Crystal & Space group & System & Functional & Remark & Result \\
\hline
InSbS & C2/m, monoclinic & (40$\bar{1}$) surface, Sb-terminated, with In beneath & r2SCAN+rVV10 & - & surface energy σ 0.3 J m⁻² \\
KSnPS$_4$ & P2$_1$/c, monoclinic & electron trapped by its own lattice distortion & r²SCAN & - & polaron self-trapping energy 0.38 eV; trap level below the conduction band edge 1.72 eV; distortion energy E$_{dist}$ 1.34 eV \\
Bi$_2$Te$_2$O$_5$(TeO$_3$)$_2$ & P2$_1$/c, monoclinic & hole self-trapping & r²SCAN & - & polaron self-trapping energy 0.53 eV; energy level above the valence band maximum 1.55 eV; distortion energy E$_{dist}$ 1.02 eV; activation energy for hopping 0.21 eV \\
AgIn3P2Se2 & P-4m2 & interstitial H & r2SCAN+rVV10 with HSE06 band edges & - & trap level E$_t$ − E$_v$ (+1/0) 0.93 eV; trap depth E$_c$ − E$_t$ (+1/0) 0.01 eV \\
α-quartz SiO$_2$ & - & As replacing Si adjacent to As replacing Si & HSE & the host may rearrange around As_Si–As_Si(0) & binding energy for As$_{\mathrm{Si}}^{-1}$ + As$_{\mathrm{Si}}^{+1}$ ⇌ (As$_{\mathrm{Si}}$-As$_{\mathrm{Si}}$)$^{0}$ (energy released on pairing) 2.00 eV \\
MgNi$_2$O$_4$ & I4$_1$/a, tetragonal & (110) surface, terminated by half a layer of Mg, with O beneath, from the bulk band edges & r²SCAN & - & IP 5.1 eV \\
BaNd$_2$PtO$_5$ & P4/mbm, tetragonal & (100) surface, Nd-terminated, with 2 O beneath & r²SCAN & The ionisation energy lies outside the usual range, so it may be wrong & Nd surface-atom displacement along the outward normal, referenced to the slab center -0.41 Å \\
BaSrAs2 & P-62m & (10-11) surface, ending in half a plane of Sr over BaAs, from the bulk band edges & r2SCAN+rVV10 & - & IP 2.9 eV \\